Crystal, Symmetry, System, Method, Remark, Result
reaction ZrCl* + H* → Zr* + HCl* on Si-terminated ZrSi2(021) (axes c < a < b), -, -, RPBE//rev-vdW-DF2, "probably too high; no saddle, and the path may rise further; the top lies below the separated reactants or products", Ea along the proposed path (from separately adsorbed reactants) 2.47 eV
bond cleavage in P2* to give 2 P* at the tetragonal WSi2(112) surface terminated by Si atoms, -, -, optB88-vdW//rev-vdW-DF2, not checked against measurements; the surface itself rearranges, reaction energy with each species adsorbed separately -0.32 eV
glassy Si4O5N2, -, "reaction Si-O + HF → Si-F + H-O of one molecule with one Si-O bond, at the bond giving the lowest saddle point located", r2SCAN on r2SCAN+rVV10 geometries, "barely checked against measurements; a learned potential made the glass; probably about 0.2 eV too low, to judge by coupled cluster on molecules", activation energy relative to the molecule's lowest-energy state next to the bond 0.65 eV
gaseous WF3Cl, -, name: chlorotrifluorotungsten, B2GP-PLYP-D3(BJ)//ωB97X-D3(BJ), not checked against measurements, E(neutral) − E(anion) at the anion's equilibrium geometry 2.70 eV
additional O atom in a-W2C, -, "in one cell, at the highest saddle of the easiest endless path, with nearby atoms W 1.97, W 2.02, C 2.15, W 2.19, W 2.37 Å away, without zero-point energy", RPBE on rescaled r2SCAN geometries, not checked against measurements; an unconverged hop may be higher; for H in metallic glasses such barriers are mostly above the measured ones; a learned potential made the glass, "permeation activation energy EP per atom relative to O2 gas in its triplet state 0.41 eV; Ea,diff 1.87 eV"
Mn impurity at the Σ9 (114)[1-10] symmetric tilt grain boundary in face-centered cubic Cu, -, Γ = 1/1.08 atoms/nm², GGA-PBEsol, the same calculation in r2SCAN missed its lab check, "minimum segregation energy over all sites, relative to a substitutional site in bulk Cu (negative if bound) -0.19 eV"
host-network oxygen near the interface of a-In3GaZn2O8 covered by a-HfO2, -, "2.8 Å into the amorphous In3GaZn2O8 from interface 2, total charge +1, reaction: O-H → H on another O, sought towards the channel's middle", r2SCAN + harmonic transition-state theory, "one path at one site in one model; an end point may not be fully relaxed; the products have a lower arrangement; only H's modes are counted, with one too many at the saddle; no tunnelling; not checked against measurements", "kr,H/kr,D at 125 °C 2.6; kr,H/kr,D at 400 °C 1.7"
CuAl, C2/m, "Cu vacancy, the 4i Cu site whose nearest neighbor is Al at 2.49 Å, cell with β = 125°", RPBE + defect scattering theory, not checked against measurements, Tr(Δρ0)/(3c) (c → 0) 2.59 μΩ cm per at.%
low-density amorphous InGaZnO4 (4.75 g/cm³), -, "O atom (bonded to 1 Ga and 2 Zn; 2.71 Å from the defect) at interstitial H (charge -1; as H on metal; nearest metals In at 1.8 Å, Ga at 2.7 Å, Zn at 2.8 Å, Ga at 3.1 Å and In at 3.3 Å)", r²SCAN, "such values missed their lab check; a learned potential made the glass; usually not the lowest form at this charge; the sign means little, as η is near 1", nuclear quadrupole coupling constant C_Q of ¹⁷O 4.92 MHz; η (EFG) 0.94
AbA BcB CaC AbA BcB CaC homostructure of 6 WSe2 layers, -, "stacking notation starts at the bottom, capitals mark anions", optB86b-vdW, not checked against measurements, Δz between the facing atomic planes of layers 1 and 2 (bottom layer = 1) 3.197 Å; Δz between the facing atomic planes of layers 2 and 3 (bottom layer = 1) 3.197 Å; Δz between the facing atomic planes of layers 3 and 4 (bottom layer = 1) 3.198 Å; Δz between the facing atomic planes of layers 4 and 5 (bottom layer = 1) 3.197 Å; Δz between the facing atomic planes of layers 5 and 6 (bottom layer = 1) 3.198 Å
the gas-phase dissociative electron attachment e⁻ + RhOI → RhI + O⁻, -, -, PBE0-D3(BJ)//ωB97X-D3(BJ), not checked against measurements, "Eth (thermochemical, 0 K) 2.27 eV"
an interstitial O2 molecule in amorphous In-Ga oxide (In:Ga = 1:1), -, "at a site beside a void where it rests at charge 0 as a triplet O2 molecule, with O bonded to no metal, and O bonded to no metal", HSE06 (relaxed in HSE06), "a learned potential made the glass; not checked against measurements, and a related check on crystals missed; one site in one model", effective two-electron correlation energy (U_eff) -0.12 eV
amorphous TiO2 with 4.1 OH per nm², -, "HfCl4 adsorbed on a full inhibitor layer of pyridine (bound by pyridine + H* → C5H6N*; 1.4 per nm²), 1.46 nm² cell", transition-state theory on rev-vdW-DF2//r2SCAN+rVV10, not checked against measurements; one patch of a glass that a learned potential made; the reference layer relaxed to a lower form; with estimated vibrations, Arrhenius activation energy for molecular desorption (250 °C) 1.31 eV; log10 of the rate constant for non-dissociative desorption in s⁻¹ at 150 °C 2.2; log10 of the rate constant for non-dissociative desorption in s⁻¹ at 250 °C 5.2; log10 of the rate constant for non-dissociative desorption in s⁻¹ at 350 °C 7.2
[VOF5]³⁻(aq), -, "octahedral coordination, spin doublet", B3LYP-D4/C-PCM with no outer waters, -, zero-point vibrational energy (ZPVE) 29.3 kJ/mol; coordination number of vanadium 6
clean hexagonal La2O3(0001), -, "surface O atom (bonded to 3 La, and to Mo of the adsorbate; 0.1 Å below the adsorbate-free surface's top heavy atom) beside the adsorbed product of the step MoO2Cl2 → MoO2Cl* + Cl*, adsorbate coverage of 0.83 per nm²", r2SCAN+rVV10, the product may have lower forms, shortest O–La bond length 2.35 Å; distance from O to its farthest bonded La neighbor 2.36 Å; O(surface)-Mo(adsorbate) bond distance 2.22 Å
N2H4(ads) → 2 NH2(ads) on Ir(111) with 13.6 preadsorbed F atoms per nm², -, surface cell area 1.03 nm², harmonic transition-state theory on r2SCAN+rVV10//rev-vdW-DF2, "the same calculation in rev-vdW-DF2 missed its lab check on clean surfaces' barriers; no saddle, and the path may rise further", "base-10 logarithm of the forward reaction rate constant in s⁻¹ at 200 °C 4.3; base-10 logarithm of the forward reaction rate constant in s⁻¹ at 300 °C 6.0; base-10 logarithm of the forward reaction rate constant in s⁻¹ at 400 °C 7.2; log10 of the reverse rate constant in s⁻¹ at 300 °C, per site at unit coverages 7.2"